Calculated properties

We ran DFT-LDA on a bromine dopant on a sulfur site (site 3 of 6) in Sb3AsS6 in P21/m, No. 11 (1 in 24) and found that its calculated widest DOS gap near the Fermi level E_F is 0.300 eV and its calculated energy separation between the highest filled and lowest empty states is 0.000 eV.

When SbSeBr in P3m1, No. 156 is calculated with r2SCAN+D3(BJ), the shear modulus (VRH average) is 13.17 GPa, the E_Hill is 33.44 GPa, the C11 is 62.74 GPa, the C12 is 21.23 GPa, the C13 is 11.09 GPa and the C33 is 27.13 GPa.

We ran HSE06 hybrid DFT on a phosphorus dopant on a boron site in AlB2-type ZrB2 (1 in 16) and found that its density of states within about 0.4 eV of the Fermi energy is 0.170 states/eV per atom.

We ran rMS-RPBEl on the (11-20) surface plane of Sc2Y3 in R-3m, No. 166 (6.8 Å film) and found that its work function is 2.9 eV.

When a neutral bismuth antisite on the lanthanum site (site 1 of 3) in Bi3La7N2 in I4/mmm, No. 139 (24-atom cell, from the pure elements) is calculated with WC (remark: doubtful: it includes the strain energy of another functional's geometry), the defect formation energy is 0.5 eV.

When a silver dopant on a zinc site in ZnHgSe2 in I-42d, No. 122 (1 in 8) is calculated with DFT (PBEsol), the substitution energy is 1.7 eV.

We ran optB88-vdW on a neutral vacancy on the tin sublattice in SnAl4Y in F-43m, No. 216 (48-atom cell, from the pure elements) (remark: doubtful: it includes the strain energy of another functional's geometry) and found that its defect formation energy is 0.6 eV.

When Ni substituting for Fe in WFePd6 in P4/mmm (1 in 4) is calculated with r2SCAN+rVV10, the density of states within about 0.4 eV of the Fermi energy is 0.649 states/eV per atom, the degree of spin polarisation around E_F is -33.45 %, the M_tot per cell is 14.85 Bohr magnetons and the highest spin magnetic moment among all atomic sites is 3.615 Bohr magnetons.

When the (010) surface plane of Cu6NiPt in C2/m, No. 12 (7.3 Å film) is calculated with r2SCAN meta-GGA, the mean distance to the closest neighbouring atom is 2.465 Å, the distance between the top and bottom atomic planes of the slab is 5.507 Å and the shortest interatomic contact is 2.423 Å.

When W4STe7 in P3m1 is calculated with r2SCAN meta-GGA, the calculated energy separation between the highest filled and lowest empty states is 0.154 eV.

When Zn3CdS2Te2 in P3m1, No. 156 is calculated with DFT (PBEsol), the harmonic average of the effective mass of holes over crystal directions is 0.202 mₑ, the shear modulus (VRH average) is 23.56 GPa, the E_Hill is 62.16 GPa, the C11 is 90.31 GPa and the C12 is 43.78 GPa.

We ran BEEF-vdW on the (101) surface plane of Rh2BaGe2 in I4/mmm, No. 139 (11.8 Å film) (remark: doubtful: it includes the strain energy of another functional's geometry) and found that its specific surface energy is 1.1 J/m2.

We ran r2SCAN meta-GGA on Na3CoO2 in P42/mnm and found that its net magnetization is 0.3 μB per atom.

We ran HSEsol on the (110) surface plane of ZnMg2Ba3 in P4/mmm, No. 123 (11.6 Å film) (remark: doubtful: it includes the strain energy of another functional's geometry) and found that its specific surface energy is 0.5 J/m2.

When the (010) surface plane of SnGe5 in P21/m, No. 11 (6.2 Å film, hydrogen-capped) is calculated with HSE06 hybrid DFT, the ionization energy is 4.9 eV.

When the (101) surface plane of ThP2S6 in P42/m, No. 84 (11.3 Å film) is calculated with DFT (PBEsol), the ionization energy is 6.4 eV.